Computed values

Crystal & Symmetry & System & Theory & Workfunction [eV] \\
\hline
tetragonal TaRu3Al2 & P4/mmm & (110) face, t_film = 6.5 Å & PBEsol & 4.84 \\